First-principles data

Compound  Space group  System  Theory  Remark  Result
Cs₂SrMnBr₆  P3̄m1  neutral Cs vacancy defect (Vac_Cs), calculated in a cell of 30 atoms  DFT-r2SCAN  -  total magnetization of the cell 14 Bohr magnetons; maximum spin magnetic moment on a single atom 4.420 Bohr magnetons
Be₂SnGeP₄  I4̄  Si on the Ge site (Si_Ge), 1-in-4 replacement  DFT-HSE06  -  calculated largest eigenvalue gap in the neighborhood of the Fermi level 1.695 eV; calculated electronic gap between occupied and empty levels 1.695 eV
Th3P4-type La₃Se₄  -  Br on the Se site (Br_Se), 1-in-16 replacement  optB88-vdW  doubtful: it includes the strain energy of another functional's geometry  substitution energy E_sub 0.52 eV
PtCu₄  I4/m  (001) slab, slab thickness = 7.4 Å  DFT (LDA)  doubtful: the k-mesh, or the interpolation on it, may be too coarse  WF 5.14 eV
LaAlSi₂  P3̄m1  (112̄0) slab, slab thickness = 6.2 Å  BEEF-vdW  doubtful  average DOS within approximately ±0.2 eV of the Fermi level 0.318 states/eV per atom
BaGdS₂  C2/m  -  DFT-HSE06  -  calculated bandgap energy 0.00 eV
stannite Cu2HgSiTe4  I-42m  Bi substituting for Hg, 1 in 5  mBEEF  -  calculated largest eigenvalue gap in the neighborhood of the Fermi level 0.458 eV; calculated electronic gap between occupied and empty levels 0.030 eV
Cd₃Zn₂S₂Se₃  R3m  (112̄0) slab, slab thickness = 6.1 Å  DFT-HSE06  -  mean nearest-neighbor separation 2.437 Å; film thickness t from the outermost nuclear positions 4.734 Å; shortest interatomic distance 2.269 Å
Pt₂PdB  Cmcm  -  MACE-MPA-0 (machine-learned potential)  -  G_Hill 53.81 GPa; E_VRH 148.9 GPa; νH 0.384; longitudinal sound velocity vl (polycrystalline) 4.292 km s⁻¹; polycrystalline shear wave velocity 1.865 km s⁻¹; elastic Debye temperature θD 262.7 K
YPt₃P  Pm  -  DFT-r2SCAN  -  lattice parameter along the a axis 3.976 Å; b 3.978 Å; c 5.486 Å
Ba₂ScHfO₆  Fm3̄m  -  DFT-r2SCAN  -  average DOS within approximately ±0.4 eV of the Fermi level 0.710 states/eV per atom
MoTaS₂Se₂  P6̄m2  neutral S vacancy defect (Vac_S), calculated in a cell of 24 atoms  r2SCAN+D3(BJ)  -  mean outward displacement of first-shell atoms from the defect site 0.180 Å; max. displacement of host atoms 0.439 Å
Mn₂Pt₅Zn  -  thin (100)-oriented layer, ≈8-Å-thick layer, film plane {110} in the underlying cubic frame, outermost Mn exchanged for Fe  DFT-PBEsol  -  WF 4.85 eV
SrAu2AgZn2  P-3m1  -  DFT (LDA)  doubtful: it includes the strain energy of another functional's geometry  E_form -0.40 eV per atom
TiVMo₂N₄  P6̄m2  (112̄0) slab, slab thickness = 4.2 Å  DFT-r2SCAN  -  surface energy σ 2.81 J/m2
BaZnHgAlGe  C2  -  DFT-r2SCAN  -  lattice parameter along the a axis 6.353 Å; b 11.63 Å; c 4.431 Å; crystallographic density Dx 7.122 g/cm3; mean nearest-neighbor separation 2.837 Å; average bond length from Zn to its 4 closest atoms 2.692 Å